Calculated properties

TiVGe4 in F222, (110) surface, 6.4 Å film by DFT-PBEsol => near-Fermi-level density of states (DOS, window half-width ≈ 0.2 eV) 0.633 states/eV per atom
BP in P63/mmc, sheet, 2 layers by rev-vdW-DF2 => cleavage energy 0.38 J/m2
ScVC2 in R-3m, (11-20) surface, 7.7 Å film by WC => electron work function 3.63 eV
Cu3Al in Pmmn by r2SCAN+rVV10 (remark: doubtful: it includes the strain energy of another functional's geometry) => formation enthalpy -0.19 eV per atom [lab value: Cu3Al (phase not stated): formation enthalpy -16.8 kcal/mol (298 K)]